Calculated properties

With RPBE ΔSCF on r2SCAN+rVV10 geometries, we obtain for a C atom (in CH3O; bonded to 3 H and O) of the adsorbed product of the step MeOH → OMe* + H* (MeOH dissociates at a bond to H) on W(110)-(2×1) with 0.5 ML of O in threefold hollow sites (areal coverage of 0.88 per square nanometer) (remark: its lab check passed, but had no case like this; the product may have lower forms) a C 1s BE (vs. EF, one-point calibration to experiment) of 286.10 eV.
With a collision-limit estimate on PBE0-D3(BJ), we obtain for the gas-phase reaction Hf(iPr)(OMe)3 → Hf(OMe)3 + iPr (remark: not checked against measurements) a log10 k∞ (s⁻¹), upper bound, 200 °C of -9.2, a log10 k∞ (s⁻¹), upper bound, 300 °C of -4.0 and a log10 k∞ (s⁻¹), upper bound, 400 °C of -0.4.
Calculations on a surface F atom (bonded to Al; 0.1 Å below the adsorbate-free surface's top heavy atom; one of 6 alike) beside intact adsorbed acetylacetone (enol) on AlN(0001) with 75% F coverage relative to the top-layer Al sites (areal coverage of 1.00 per square nanometer) with r2SCAN on r2SCAN+rVV10 geometries (remark: the slab has an unscreened polarization field; a bond of the surface opens) yield a ground-state QTAIM charge of F of -0.86 e, a Bader charge of F with the core hole (hole charge included) of -0.01 e and a highest minus lowest initial-state F 1s core-level shift (CLS) among like atoms of 0.34 eV.
Calculations on K on the Ga site in beta-Ga₂O₃ (Ga site in a shell of 6 O, mean radius 2.00 Å, charge states +1 and 0 with net moments of 1 μB and 0 μB respectively) with DD-r2SCAN (remark: the same atoms are lower as another defect; the host also self-traps holes; from an extrapolated curve; such barriers missed their lab check, and real ones can be far lower) yield a classical hole capture barrier at charge 0 from the configuration coordinate diagram of 0.09 eV.
With ωB97M-V/SMD//B3LYP-D4, we obtain for the aqueous reaction SiF₃(SiH(SiH₃)₂) + H₂O₂ → SiF₃(OSiH(SiH₃)₂) + H₂O (1 M undissociated species in pure water, implicit solvent only) (remark: checked against only a few measurements) a free-energy change ΔG from reactants to products at 25 °C of -509.9 kJ/mol and a reaction electronic energy of -525.5 kJ/mol.
Calculations on an N vacancy in the near-interface region of SiO₂ on polar-face GaN (0.7 Å into GaN from interface 2, N-face GaN (0001̄) / SiO₂, mixed 3 Ga, 1 Si coordination) with HSE06 (remark: one site in one model) yield a net spin magnetic moment in charge state -1 of 0.00 Bohr magnetons and a shortest interatomic distance across the vacant site, Si-Ga, for charge state q = -1 of 2.43 Å.
Calculations on an Al vacancy near the interface of Al₀.₂₅Ga₀.₇₅N strained in-plane to the GaN(0001) lattice (interface 2: N-polar GaN(0001̄) in contact with Al₀.₂₅Ga₀.₇₅N, site 6.1 Å into Al₀.₂₅Ga₀.₇₅N with 4 N neighbours) with r2SCAN (remark: one site in one model; a metastable level in HSE06; the defect moves or rebonds away from this site; the same calculation in HSE06 missed its lab check) yield a thermodynamic charge-state transition energy (+3/+2) from the valence band top of GaN of 0.36 eV.
With RPBE, we obtain for SiC (F-43m) (in compression along [110], other stresses relaxed) (remark: past the first instability in r2SCAN) a σ_true (compression positive) at compressive strain ε = 24% of 106.1 GPa.
Calculations on a regular Ge-O bond near the interface of Al2O3 on Ge(001) (0.1 Å into the amorphous Al2O3 from interface 1, the upper (001) face of Ge against Al2O3, total charge 0, reaction: Ge-O + H2 → Ge-H + H-O) with RPBE (remark: one path at one site in one model; not checked against measurements) yield an initial-state energy relative to the isolated neutral site and gas-phase H₂ of 0.45 eV, a TS energy referenced to the separated reactants, neutral site and gas-phase H₂ of 1.47 eV and a relative energy of the final state (zero: separated neutral site and H₂ gas molecule) of 1.02 eV.
With r2SCAN on r2SCAN+rVV10 geometries, we obtain for intact adsorbed SiHMe(OEt)2 on α-cristobalite SiO₂ (101) with silanol number αOH = 4.9 nm⁻² (single silanols) (areal coverage of 0.61 per square nanometer) a ΔE_vac relative to the adsorbate-free surface of -0.62 eV.
Calculations on a surface Pt atom (bonded to 9 Pt, and to C and Co of the adsorbate; 0.2 Å above the adsorbate-free surface's top heavy atom) beside the adsorbed product of the step Co(C5H5)(CO)* → Co(C5H5)* + CO* (earlier: CoCp(CO)2 dissociates at its bond to CO) on bare Pt(111) slab (areal coverage of 0.94 per square nanometer) with r2SCAN ΔSCF on r2SCAN+rVV10 geometries (remark: its lab check passed, but had no case like this; the program warned about the relaxation's electronic state; the product may have lower forms) yield a Pt 4f7/2 BE (vs. EF, one-point calibration to experiment) of 71.41 eV, a platinum 4f7/2 core-electron binding energy shift (ΔCEBE) from the same level in the substrate of 0.35 eV, a Pt 4f7/2 initial-state shift vs. the substrate line of -0.02 eV and a Pt 4f7/2 XPS shift due to final-state effects, measured from the substrate's own peak of 0.37 eV.
Calculations on one impact of a neutral 25 eV He atom on bare monoclinic HfO2(-111) (incident along the normal, on a line that passes 0.80 Å from O 1.2 Å below the top and 1.59 Å from Hf 1.2 Å below the top, slab at 0 K, depths below the host's highest atom, negative above it) with r2SCAN molecular dynamics (remark: one trajectory, not a mean) yield a depth coordinate of the projectile at time 319.2 fs of 2.96 Å.
With HISS, we obtain for Au on Si's site next to Ga on Si's site in diamond cubic Si (Fd-3m) (net spin 1 μB at charge +1 and 2 μB at charge 0) (remark: the spin is unsure; the carrier changes its orbital on the way; such barriers missed their lab check, and real ones can be far lower) an activation barrier for capture of a hole at charge 0, Marcus model of 0.04 eV.
Calculations on gaseous POI (name: iodooxophosphorus) with binary-encounter-Bethe (BEB) theory on Hartree-Fock orbitals with an ωB97M-V threshold (remark: this method missed its lab check) yield a total electron ionization (EI) cross-section maximum of 9.14 Å².
With r2SCAN molecular dynamics, we obtain for the recoil ejection of Al from the surface of fluorinated α-phase Al₂O₃(0001), 15.3 bridging fluorine atoms per square nanometre (kick along the outward normal to the Al atom, which has 6 Al-O bonds to the surface and lies 2.89 Å below the highest atom, 1.37 nm² cell at 0 K, one trajectory after a recoil of 16.96 eV, the departing fragment being the kicked atoms with any ligands that hung on them, less any that have broken away) a normal-component kinetic energy of the leaving fragment at 4.99 fs of 14.99 eV, a normal-component kinetic energy of the leaving fragment at 10.42 fs of 12.61 eV, a normal-component kinetic energy of the leaving fragment at 15.25 fs of 11.37 eV, a normal-component kinetic energy of the leaving fragment at 21.46 fs of 9.37 eV, a normal-component kinetic energy of the leaving fragment at 28.59 fs of 6.03 eV and a normal-component kinetic energy of the leaving fragment at 36.37 fs of 3.13 eV.
Calculations on aqueous Ga-P scission with H₃PO₄ as the etching species (Ga(OH)₂(H₂O)-PH₂ cluster for GaP) (3 additional explicit H₂O, etchant at 1 mol L⁻¹, path starting with binding of the new group at the metal center) with ωB97M-V/SMD//B3LYP-D4 (remark: this method missed its lab check; the change with temperature is unreliable; the metal has fewer neighbors than in many solids, so may react far more easily than its film; the metal may hold too few waters; ωB97M-V's barriers on metals are below measured ones) yield a lg(k/s⁻¹) per bond from Eyring theory at 80 °C and c(etchant) = 1 mol/L of 2.6 and a lg(k/s⁻¹) per bond from Eyring theory at 160 °C and c(etchant) = 1 mol/L of 4.4.
Calculations on a single Ag adatom at an A step (with a square microfacet) of Al(111) with r2SCAN+rVV10 yield a closest Al contact distance at the base of the step of 2.61 Å and an absolute Hirshfeld spin moment at the foot of the step of 0.00 Bohr magnetons.
Calculations on the reaction of MoCl₂F₄ with HCl to form MoCl₃F₃ and HF in the gas phase with PW6B95-D3(BJ)//ωB97X-D3(BJ) (remark: the same calculation in ωB97M-V missed its lab check on transition metals' reaction enthalpies) yield an enthalpy change of the reaction at 298 K of 14.9 kJ/mol.
Calculations on the reaction Al(CH₃)₂Cl₂* + RuCl(CO)₃* → Ru(CH₃)Cl(CO)₃* + Al(CH₃)Cl₂* on the Al/Ru-terminated RuAl(110) surface with r2SCAN+rVV10//rev-vdW-DF2 (remark: the same calculation in rev-vdW-DF2 missed its lab check; a bond is so stretched that an adsorbate may be little more than its pieces; the barrier may be far too high, as the path may not begin at the reactant's lowest pose; the path may not begin at the reactant's pose; the slab's lower magnetic state isn't used) yield an activation energy Ea (reference: reactants adsorbed separately) of 2.60 eV.
With HSE06, we obtain for a complex of a Si-on-N antisite defect and Hf on the Si site in beta-Si₃N₄ (P6₃/m) (charge -2, spin 1/2, on the N site with 3 Si at a mean 1.74 Å, about C1 symmetry, nucleus: Si with 3 N at 1.78 to 1.83 Å and 1 Si at 2.39 Å, 2.39 Å from the atom with the most spin) (remark: the isotropic part lacks core polarization) a weakest principal silicon-29 hyperfine coupling of -13.6 MHz, an intermediate-magnitude principal value of the ²⁹Si hyperfine tensor of 27.2 MHz and a ²⁹Si A-tensor eigenvalue of greatest magnitude of 32.5 MHz.
With RPBE//r2SCAN+rVV10, we obtain for the removal of one surface atom as LaF3(g) on rearranged form of fluorinated hexagonal La2O3(0001), with F, after replacing 0.8 O per nm² by 2 F each (1.20 nm² cell) (remark: not checked against measurements; an upper bound) a removal energy at the easiest site found, with any ligands taken from the surface of 3.51 eV.
With r2SCAN, we obtain for indium diffusion along the (112̄1)[11̄00] symmetric tilt grain boundary in hexagonal close-packed ruthenium (remark: this method missed its lab check) an excess energy of In on a substitutional site over the most favorable In configuration there of 0.00 eV and a relative energy of the substitutional In–vacancy pair on Ru sites, referenced to the most stable In state there of 1.30 eV.
With r2SCAN ΔSCF on r2SCAN+rVV10 geometries, we obtain for a surface Ge atom (bonded to 2 Si and Ge, and to Ru of the adsorbate; 0.7 Å below the adsorbate-free surface's top heavy atom) beside intact adsorbed Ru(EtCp)2 on clean p(2×2)-reconstructed Si₀.₅Ge₀.₅(100) surface with asymmetric dimers (areal coverage of 0.82 per square nanometer) (remark: its lab check passed, but had no case like this; one random arrangement of the alloy; partly dissociated, with a bond stretched by over 18%; a 3p hole stands in for the 3d one) a Ge 3d5/2 core-level binding energy (CLBE, from the surface's pre-adsorption vacuum level, aligned to one measured peak) of 33.86 eV, a germanium 3d5/2 core-electron binding energy shift (ΔCEBE) from the same level in the substrate of -0.06 eV, a Ge 3d5/2 initial-state shift vs. the substrate line of 0.09 eV and a Ge 3d5/2 XPS shift due to final-state effects, measured from the substrate's own peak of -0.15 eV.
With r2SCAN-D4//ωB97X-D3(BJ), we obtain for gaseous CoF(iPr-amd) (name: (N,N'-diisopropylacetamidinato)fluorocobalt) (remark: not checked against measurements; not a one-electron transition, so may not be a spectrum's first strong band) an IP_vert of 7.41 eV.